DFT results

Formula  Space group  Theory  E_surf [J/m²]
(120) SnMgLi2S4 surface  Pmn2_1, no. 31  r²SCAN  0.3